formula, symmetry, functional, mean atoms-in-molecules (AIM) charge on Zr [e], mean atoms-in-molecules (AIM) charge on Co [e], mean atoms-in-molecules (AIM) charge on Zn [e]
Zr₅Co₄Zn, P4/mmm, r2SCAN, 1.30, -1.35, -1.09